Calculated properties

When Ga₅Al₃GeO₁₄ (Cm) is calculated with r2SCAN meta-GGA, the ρ_calc is 5.12 g/cm³. When Ba₂Nb₂O₅N (P4/mmm) is calculated with r2SCAN meta-GGA, the ρ_calc is 6.66 g/cm³, the decomposition energy (negative if stable) is 0 meV atom⁻¹, the E_coh is 6.44 eV per atom and the density of states at the Fermi level is 0.20 per eV per atom. When Sr2ScGaSe5 (Cmc21) is calculated with r2SCAN meta-GGA, the ρ_calc is 4.84 g/cm³, the decomposition energy (negative if stable) is 14 meV atom⁻¹ and the E_coh is 4.38 eV per atom. When Ag₃OsO₆ (R3̄) is calculated with r2SCAN meta-GGA, the ρ_calc is 7.76 g/cm³, the decomposition energy (negative if stable) is 98 meV atom⁻¹, the E_coh is 3.87 eV per atom and the density of states at the Fermi level is 0.41 per eV per atom. We ran r2SCAN meta-GGA on KSc₆Zr₂N₉ (Cmmm) and found that its ρ_calc is 4.33 g/cm³, its decomposition energy (negative if stable) is 147 meV atom⁻¹ and its E_coh is 6.23 eV per atom. We ran vdW-DF-cx on CsAlSi₃P₄ (P2₁/m) and found that its ρ_calc is 2.66 g/cm³ and its decomposition energy (negative if stable) is 31 meV atom⁻¹. We ran r²SCAN+rVV10 on ordered Mg₀.₂Cd₀.₂Zn₀.₆Se (R3m) and found that its ρ_calc is 4.98 g/cm³, its decomposition energy (negative if stable) is 27 meV atom⁻¹ and its E_coh is 3.08 eV per atom. We ran r2SCAN meta-GGA on Pd7Sc2Nb12Mo8Se8S32 (R3m) and found that its ρ_calc is 5.57 g/cm³, its E_coh is 5.02 eV per atom and its density of states at the Fermi level is 0.271 per eV per atom. We ran r2SCAN meta-GGA on Pt2InSb (P-6m2) and found that its ρ_calc is 12.76 g/cm³, its decomposition energy (negative if stable) is -1 meV atom⁻¹, its E_coh is 4.65 eV per atom and its density of states at the Fermi level is 0.36 per eV per atom. When Ti₇Tl₂B₁₂ (P6̄m2) is calculated with r2SCAN meta-GGA, the ρ_calc is 6.67 g/cm³, the decomposition energy (negative if stable) is 47 meV atom⁻¹, the E_coh is 6.22 eV per atom and the density of states at the Fermi level is 0.28 per eV per atom. We ran r²SCAN+rVV10 on Zr₃In₂C₂Bi₂ (R3̄m) and found that its ρ_calc is 8.13 g/cm³, its decomposition energy (negative if stable) is 43 meV atom⁻¹, its E_coh is 5.46 eV per atom and its density of states at the Fermi level is 0.38 per eV per atom. When Zr₄Ti₅N₁₀ (C2/m) (spin-paired calculation) is calculated with r2SCAN meta-GGA, the ρ_calc is 5.90 g/cm³, the E_coh is 6.79 eV per atom and the density of states at the Fermi level is 0.337 per eV per atom. When NbO₂Br (niobium dioxide bromide) (P4/n) is calculated with r2SCAN meta-GGA, the ρ_calc is 3.97 g/cm³, the decomposition energy (negative if stable) is 29 meV atom⁻¹ and the E_coh is 5.68 eV per atom. We ran r²SCAN+rVV10 on Zr₄Ti₂TaMoSe₁₆ (C2/m) and found that its ρ_calc is 5.77 g/cm³, its decomposition energy (negative if stable) is 51 meV atom⁻¹ and its E_coh is 5.06 eV per atom. When Li₂Y₃CoC₃ (P4₂/mmc) is calculated with r2SCAN meta-GGA, the ρ_calc is 4.35 g/cm³, the decomposition energy (negative if stable) is 162 meV atom⁻¹, the E_coh is 4.95 eV per atom and the density of states at the Fermi level is 0.07 per eV per atom. When Zr₃Ta₃N (Fd3̄m) is calculated with r2SCAN meta-GGA, the ρ_calc is 10.97 g/cm³, the decomposition energy (negative if stable) is 85 meV atom⁻¹, the E_coh is 7.04 eV per atom and the density of states at the Fermi level is 0.96 per eV per atom.